Compound  Space group  Method  Remark  ΔE_mix vs. C2 Ag2HgGeS2Te2 and C2 Ag2HgGeO2Te2 [meV atom⁻¹]
Ag2HgGeSOTe2  P1  DFT-PBEsol  doubtful: the cell and its end members may not have kept one structure  32.51